Calculated properties

crystal & symmetry & system & theory & result \\
\hline
CsMo$_2$N$_6$ & Fd-3m, #227 & at a pressure of 7.5 GPa & DFT (PBE) & lattice constant a 10.41 Å; density 4.809 g/cm³; mean distance to the nearest neighbour 2.093 Å; mean distance from the Mo site to its 6 nearest neighbours 1.946 Å \\
Sr3Ca3Au2ZnHg & Amm2 & -1.2% biaxial strain in the (001) plane & DFT (PBEsol) & lattice constant a 4.293 Å; lattice constant b 11.61 Å; lattice constant c 11.88 Å; density 5.847 g/cm³; mean distance to the nearest neighbour 3.144 Å; shortest distance from Au to its first shell of neighbours 2.960 Å \\